First-principles data

crystal	case	functional	electronic density of states near the Fermi level (within about 0.2 eV) [states/eV per atom]
ordered ZrSe₀.₇₅Te₁.₂₅	atomically thin sheet	GGA-PBEsol	0.284